formula	space group	method	quadrupole coupling size (Cu) [MHz]	highest NQR line (Cu) [MHz]	field gradient Vzz (Cd) [×10²¹ V/m²]	field gradient's asymmetry (Cd)
Ba2Cu2Cd2S5	C2/m	DFT (r2SCAN)	57.1	28.5	-6.20	0.99